Calculated properties

Calculations on the (100) surface of FrAuI2Cl (space group I4/mmm) (4.1 Å film) with r2SCAN yield an EA of 4.94 eV.